Calculated properties

1. LaZn₃Ge (Cmcm, No. 63): r²SCAN Im ε_inter at ħω = 3 eV 16, Im ε_inter at ħω = 5 eV 8.2